OH-terminated amorphous SiO2 (4.1 OH nm⁻²), band of the bend of CH bonded to two C and Hf (mixed with the C-C stretch of CH bonded to two C and Hf; the highest in wavenumber of 6 such; 2 modes per cell) at the reacting site after the step O-H* + O-Hf(C5H5)(NMe2)2* → (O)2Hf(C5H5)(NMe2)* + HNMe2 (earlier: HfCp(NMe2)3 binds at O-H and loses NMe2 as HNMe2), 1.5 nm² cell
functional: r2SCAN+rVV10
remark: one small patch, and a learned potential made the glass; the product may have lower forms
assigned motion's contribution to the vibrational band: 56 %

adsorbate-free Mo(110), band of the skeletal bend at CH bonded to two C and two Mo (mixed with the skeletal bend at C bonded to two C, Mo and N; the higher in wavenumber of 2 such; one mode per cell) at the reacting site after the step aniline → NHPh* + H* (aniline dissociates at a bond to H), 1.1 nm² cell
functional: r2SCAN+rVV10
remark: the product may have lower forms
assigned motion's contribution to the vibrational band: 27 %

hydroxylated m-HfO2(-111) surface (OH coverage: 2.3 nm⁻² terminal, 2.3 nm⁻² bridging), band of the antisymmetric Hf-O stretch of O bonded to four Hf (one mode per cell) at the reacting site before the step O-H* + O-Hf(OH)3* → (O)2Hf(OH)2* + H2O (earlier: HfCl4 binds at O-H and loses Cl as HCl, then H2O replaces the grafted group's Cl with OH, releasing HCl (three times)), 1.3 nm² cell
functional: r2SCAN+rVV10
remark: less sure, as it couples to atoms that were held
assigned motion's contribution to the vibrational band: 66 %

amorphous InGaZnO4 with 6.9 OH per nm², band of the rock of CH3 bonded to C (mixed with the C-C stretch of CH3 bonded to C; the highest in wavenumber of 3 such; one mode per cell) at the reacting site before the step O-H* + O-SiH2(NHtBu)* → (O)2SiH2* + tBuNH2 (earlier: SiH2(NHtBu)2 binds at O-H and loses NHtBu as tBuNH2), 1.2 nm² cell
functional: r2SCAN+rVV10
remark: one small patch, and a learned potential made the glass
assigned motion's contribution to the vibrational band: 51 %